Calculated properties

isolated Pt adatom on free-standing 1H-phase monolayer MoS2 with one S vacancy in the top surface, strained biaxially by +6% (tensile) by RPBE on r²SCAN+rVV10 geometries (remark: not checked against measurements) → through-layer migration barrier for an atom landing on the upper face, relative to its landing site 2.50 eV, E_a for penetration of the sheet from below, from the landing site 0.45 eV
one Ag atom on a substrate-free 1H-WS2 single layer with an isolated S vacancy in the upper atomic plane of S by HSE06+rVV10 on r²SCAN+rVV10 geometries (remark: not checked against measurements) → through-layer migration barrier for an atom landing on the upper face, relative to its landing site 7.17 eV, E_a for penetration of the sheet from below, from the landing site 5.63 eV
one Cu atom on free-standing pristine monolayer 1H-MoSe2 by rev-vdW-DF2 on r²SCAN+rVV10 geometries (remark: not checked against measurements) → through-sheet diffusion barrier from where the atom lands 2.17 eV
one Rh atom on free-standing graphene with a single C vacancy under 2% biaxial tensile strain by RPBE on r²SCAN+rVV10 geometries (remark: not checked against measurements; leaving the opening costs more) → through-sheet diffusion barrier from where the atom lands 3.21 eV
single Y atom on free-standing monolayer 1H-MoSe2 with a single Mo vacancy by rev-vdW-DF2 on r²SCAN+rVV10 geometries (remark: not checked against measurements; a trap on the path costs more to leave; leaving the opening costs more) → through-sheet diffusion barrier from where the atom lands 0.19 eV
isolated Bi atom on a suspended pristine 1H-WSe2 monolayer by r²SCAN+rVV10 (remark: not checked against measurements; assumes that the spin changes freely) → through-sheet diffusion barrier from where the atom lands 6.73 eV
individual Mg atom on free-standing graphene with a pore-6 defect (six atoms of one ring removed), its 6 edge atoms each decorated with a single H by HSE06+rVV10 on r²SCAN+rVV10 geometries (remark: not checked against measurements) → through-sheet diffusion barrier from where the atom lands 2.40 eV
one Cr atom on free-standing monolayer h-BN with a single B vacancy whose 3 rim atoms are replaced by O by r²SCAN+rVV10 (remark: not checked against measurements; assumes that the spin changes freely) → through-sheet diffusion barrier from where the atom lands 2.47 eV
Pb single atom on defective free-standing graphene with one C vacancy by rev-vdW-DF2 on r²SCAN+rVV10 geometries (remark: not checked against measurements) → through-sheet diffusion barrier from where the atom lands 5.95 eV
one zirconium atom on an unsupported, defect-free monolayer of 1T-TiS2 by rev-vdW-DF2 on r²SCAN+rVV10 geometries (remark: not checked against measurements) → through-sheet diffusion barrier from where the atom lands 1.57 eV
Y on free-standing graphene with an O_4 divacancy (O substituting rim carbons) by HSE06+rVV10 on r²SCAN+rVV10 geometries (remark: not checked against measurements; a trap on the path costs more to leave; leaving the opening costs more) → through-sheet diffusion barrier from where the atom lands 1.02 eV
one platinum atom on an unsupported, defect-free monolayer of 1T-HfSe2 by RPBE on r²SCAN+rVV10 geometries (remark: not checked against measurements) → through-sheet diffusion barrier from where the atom lands 1.46 eV
single Na atom on freestanding 1T-ZrS2 monolayer with two S vacancies at nearest sites on opposite faces by RPBE on r²SCAN+rVV10 geometries (remark: not checked against measurements; the empty opening is metastable) → through-sheet diffusion barrier from where the atom lands 2.02 eV
one W atom on free-standing monolayer 1H-MoS2 with a vacancy of one Mo and all its six S neighbours by r²SCAN+rVV10 (remark: not checked against measurements; the empty opening is metastable; a trap on the path costs more to leave; assumes that the spin changes freely; leaving the opening costs more) → through-sheet diffusion barrier from where the atom lands 0.44 eV
Na adatom on a free-standing 1H-MoS2 monolayer with a V_S2 column vacancy (top and bottom S of the same column missing) by rev-vdW-DF2 on r²SCAN+rVV10 geometries (remark: not checked against measurements) → through-sheet diffusion barrier from where the atom lands 6.22 eV
one Ru atom on suspended single-layer 1H-WS2 with two adjacent S2 double vacancies, each an empty column by HSE06+rVV10 on r²SCAN+rVV10 geometries (remark: not checked against measurements; assumes that the spin changes freely; leaving the opening costs more) → through-sheet diffusion barrier from where the atom lands 2.04 eV
Ag single atom on suspended monolayer h-BN with a single V_N defect by RPBE on r²SCAN+rVV10 geometries (remark: not checked against measurements) → through-layer migration barrier for an atom landing on the upper face, relative to its landing site 3.63 eV, E_a for penetration of the sheet from below, from the landing site 3.62 eV
Re adatom on a free-standing 1H-WSe2 monolayer with a V_Se2 column vacancy (top and bottom Se of the same column missing) by RPBE on r²SCAN+rVV10 geometries (remark: not checked against measurements; leaving the opening costs more) → through-sheet diffusion barrier from where the atom lands 1.32 eV, E_b for penetration through the sheet, from the most stable site 1.41 eV
one Sb atom on free-standing monolayer 1T-HfSe2 with two Se vacancies, one in each face and as close as they can be by r²SCAN+rVV10 (remark: not checked against measurements; may not be converged; the empty opening is metastable; leaving the opening costs more) → through-sheet diffusion barrier from where the atom lands 1.80 eV
one Zn atom on a substrate-free 1H-MoSe2 single layer with an isolated Se vacancy in the upper atomic plane of Se by rev-vdW-DF2 on r²SCAN+rVV10 geometries (remark: not checked against measurements) → through-layer migration barrier for an atom landing on the upper face, relative to its landing site 3.91 eV, E_a for penetration of the sheet from below, from the landing site 3.31 eV
one Ru atom on free-standing monolayer 1H-NbS2 with two S vacancies, one in each face and as close as they can be by RPBE on rev-vdW-DF2 geometries (remark: not checked against measurements; assumes that the spin changes freely) → through-sheet diffusion barrier from where the atom lands 2.11 eV
Pb adatom on a free-standing 1H-TaS2 monolayer with a V_S2 column vacancy (top and bottom S of the same column missing) by rev-vdW-DF2 (remark: not checked against measurements) → through-sheet diffusion barrier from where the atom lands 2.79 eV
single Cs adatom on suspended graphene containing a H-passivated divacancy, one H on each of its 4 edge atoms by RPBE on r²SCAN+rVV10 geometries (remark: not checked against measurements) → through-sheet diffusion barrier from where the atom lands 7.53 eV
one Sb atom on free-standing monolayer 1H-MoSe2 with one Se vacancy in the upper face by RPBE on r²SCAN+rVV10 geometries (remark: not checked against measurements) → through-layer migration barrier for an atom landing on the upper face, relative to its landing site 6.42 eV, E_a for penetration of the sheet from below, from the landing site 3.60 eV
Ir single atom + 2 V_S (adjacent, both top layer) in free-standing 1H-MoS2 monolayer by r²SCAN+rVV10 (remark: not checked against measurements; the highest hop lies on one face, not in the crossing) → through-layer migration barrier for an atom landing on the upper face, relative to its landing site 3.49 eV, E_a for penetration of the sheet from below, from the landing site 1.37 eV
isolated Cr atom on defective free-standing ML 1T-PtSe2 (one V_Se, upper Se sublayer) by r²SCAN+rVV10 (remark: not checked against measurements) → through-layer migration barrier for an atom landing on the upper face, relative to its landing site 2.10 eV, E_a for penetration of the sheet from below, from the landing site 0.28 eV
Rh adatom on a free-standing 1H-MoSe2 monolayer with a V_Se2 column vacancy (top and bottom Se of the same column missing) by rev-vdW-DF2 on r²SCAN+rVV10 geometries (remark: not checked against measurements; the saddle is unconfirmed; leaving the opening costs more) → through-sheet diffusion barrier from where the atom lands 1.36 eV
one tantalum atom on a free-standing, defect-free hexagonal BN monolayer by RPBE on r²SCAN+rVV10 geometries (remark: not checked against measurements; assumes that the spin changes freely) → through-sheet diffusion barrier from where the atom lands 3.26 eV
one In atom on free-standing monolayer 1T-PtS2 with two S vacancies, one in each face and as close as they can be by RPBE on r²SCAN+rVV10 geometries (remark: not checked against measurements; the empty opening is metastable) → through-sheet diffusion barrier from where the atom lands 1.91 eV
one Al atom on free-standing pristine monolayer GaS by HSE06+rVV10 on r²SCAN+rVV10 geometries (remark: not checked against measurements) → through-sheet diffusion barrier from where the atom lands 1.24 eV
one Na atom on a substrate-free 1H-NbS2 single layer with an isolated S vacancy in the upper atomic plane of S by RPBE on rev-vdW-DF2 geometries (remark: not checked against measurements) → through-layer migration barrier for an atom landing on the upper face, relative to its landing site 4.14 eV, E_a for penetration of the sheet from below, from the landing site 4.26 eV
Mn adatom on suspended graphene containing a divacancy (DV) by rev-vdW-DF2 on r²SCAN+rVV10 geometries (remark: not checked against measurements; leaving the opening costs more) → through-sheet diffusion barrier from where the atom lands 0.24 eV